We ran ωB97M(2)//PBE0-D3(BJ) on the gas-phase reaction SiF4(thf) → SiF4 + THF (thf: tetrahydrofuran) (remark: not checked against measurements) and found that its BDE at 298 K is 24.2 kJ mol⁻¹.

When the gas-phase reaction Cu(C5Me5) → Cu + C5Me5 is calculated with CCSD(T)//PBE0-D3(BJ) (remark: not checked against measurements; the program warned about an electronic state), the BDE at 298 K is 225.5 kJ mol⁻¹.